Simulation summary

The H-Y pair (H$_{\mathrm{i}}$–Y$_{\mathrm{Hf}}$) in ordered Hf$_{0.5}$Zr$_{0.5}$O$_{2}$ [Pc] (polar orthorhombic phase, Hf and Zr in alternate (001) planes, charge +1, spin 1/2, about C1 symmetry, nucleus: H with 1 O at 0.97 Å, 1 Hf at 2.42 Å, 1 Zr at 2.42 Å and 1 Y at 2.74 Å, part of the defect, 2.97 Å from the atom with the most spin) was studied in DD-PBE0 on HSE06 geometries, where its isotropic hyperfine constant a of the ¹H nucleus equals -0.04 MHz, its axial component b of the ¹H hyperfine tensor (with A∥ = a + 2b) equals 2.41 MHz and its net unpaired spin inside the atomic Voronoi polyhedron equals -0.002 electrons. The H-Se pair (H$_{\mathrm{i}}$–Se$_{\mathrm{As}}$) in GaAs (charge +1, spin 1/2, about C3v symmetry, nucleus: H with 1 Ga at 1.69 Å and 1 Se at 1.76 Å, part of the defect, 1.76 Å from the atom with the most spin) was studied in r2SCAN on HSE06 geometries (remark: this charge is never the stable one), where its isotropic hyperfine constant a of the ¹H nucleus equals 224 MHz, its axial component b of the ¹H hyperfine tensor (with A∥ = a + 2b) equals 14.9 MHz and its net unpaired spin inside the atomic Voronoi polyhedron equals 0.217 electrons.